| Crystal | Symmetry | Case | Method | Remark | Result |
|---|---|---|---|---|---|
| Si2GeSn | P3m1, no. 156 | -0.75% strain applied along the [1-100] axis | PBEsol | without LO-TO splitting | ω_max(Γ) 434 cm⁻¹ |
| Ga4SeS3 | - | isolated sheet, ΔL/L_0 = +1.6% along the in-plane direction orthogonal to a shortest lattice vector, other dimensions clamped | PET-OMat-S (machine-learned potential) | - | strain energy E_s 1.645 meV per atom; σ_2D (uniaxial, tensile positive) 1.105 N/m |
| Li2TaNbO6 | P4/m | at 20 GPa | PBE | doubtful | hole effective mass (harmonic mean over directions) 0.686 mₑ |
| Co4HfZrSi4 | C2/m, no. 12 | -2% strain applied along the [100] axis | PBEsol | - | maximum distance from Co to its first-shell neighbors 2.224 angstrom; mean transverse normal strain 0.605 % |